Calculated properties

r²SCAN predicts that LiSc2In [Cmcm] (remark: doubtful) has a phonon-limited resistivity at 300 K of 66.1 μΩ cm. r²SCAN predicts that SrY2F8 [C2/m, #12] (uniaxially strained by -1.5% along [001], zero transverse strain) has an energy relative to the unstrained cell of 1.559 meV/atom and a uniaxial stress, positive in tension of -2.572 GPa. r²SCAN predicts that ordered ZrIn0.5Al0.5 [P4/mmm, #123] (+1% equibiaxial strain in (100)) has a volume of 20.8 Å³ per atom. SCAN0 gives LaFCl2 [C2/c, #15] a calculated band gap of 7.75 eV.